{"formula": "step from cyclo[CCH2CH2CHCCH2CHCH]* and O* (initial state) to cyclo[CCH2CHCHCCH2CHCH]* and OH* (final state) on the Rh(100) facet", "xc": "rev-vdW-DF2", "TS C···H distance (bond cleavage) [Å]": 1.36, "length of the forming H-O bond in the transition state [Å]": 1.21, "magnitude of the TS imaginary frequency with the slab atoms held fixed [cm⁻¹]": 1279, "net QTAIM charge on the adsorbate in the transition state [e]": -0.97, "zero-point energy contribution to the forward activation barrier [eV]": -0.14}
{"formula": "surface reaction CH3CHC_ads → CH2CHC_ads + H_ads on single-crystal Ir(100)", "xc": "rev-vdW-DF2", "TS C···H distance (bond cleavage) [Å]": 1.43, "magnitude of the TS imaginary frequency with the slab atoms held fixed [cm⁻¹]": 800, "net QTAIM charge on the adsorbate in the transition state [e]": -0.29, "zero-point energy contribution to the forward activation barrier [eV]": -0.14}